Simulation summary

Q: What does r²SCAN+rVV10 with HSE06 band edges give for monoclinic alumina (100)/palladium diselenide (001)?
A: The valence offset (film less substrate) is -2.63 eV.